First-principles data

Formula; Space group; Case; Method; Result
Al2SSe2; Imm2; -; DFT-LDA; energy of formation -0.93 eV/atom
magnesium vanadium iodide (MgV2I6); C2/m, monoclinic; -; optPBE-vdW; net moment 0.67 μB/atom
tantalum indium carbide (Ta2InC); R3m, rhombohedral; -; mBEEF; "density of states within about 0.2 eV of the Fermi level 0.388 states/eV per atom; mean Fermi velocity 5.118 10⁵ m/s"
V-Cu-Ni compound V6CuNi; Pm-3, cubic; -; r²SCAN; "density 7.040 g/cm³; mean distance to the nearest neighbour 2.377 Å; lattice constant a 4.656 Å; mean distance from the Cu site to its 12 nearest neighbours 2.609 Å"
Nb3Ru; Fm-3m; at 15 GPa; SCAN; "density of states within about 0.2 eV of the Fermi level 0.510 states/eV per atom; mean Fermi velocity 5.944 10⁵ m/s"
platinum indium germanide (Pt6InGe); P4/mmm, tetragonal; -; r2SCAN+rVV10; density of states within about 0.2 eV of the Fermi level 0.507 states/eV per atom
Mg-Sc-Cu-Zn compound MgScCuZn; F-43m, cubic; -; PET-MAD-S 1.6 (machine-learned potential); energy of formation -0.27 eV/atom
Ba2AlSbO6; Fm-3m; -; mBJ; calculated smallest direct gap 2.899 eV
ZrRb2Cl4Br2; I4/mmm, tetragonal; -; r²SCAN; static permittivity 8.5
Pb3GeO8; R-3, rhombohedral; using the Sn3GeO8 cell parameters; HSE; calculated smallest direct gap 1.533 eV
Zn3S2Te; P63mc; -; Stillinger-Weber (force field); bulk modulus 106 GPa
In3Al2P3Sb2; R3m; -; r2SCAN0; calculated smallest direct gap 1.016 eV
Ir2LaB2N; Fmmm, orthorhombic; -; GGA-PBEsol; density of states within about 0.4 eV of the Fermi level 0.203 states/eV per atom
molybdenum nitride (MoN2); P63/mmc, hexagonal; -1.2% uniaxial strain parallel to [11-20]; r²SCAN; calculated smallest direct gap 1.361 eV
Na3H2At; I4/mmm, tetragonal; (001) biaxial strain, ε = +1%; GGA-PBEsol; volume 21.0 Å³/atom
Ba4SSe3; Cmmm, orthorhombic; -; GGA-PBEsol; bulk modulus 42 GPa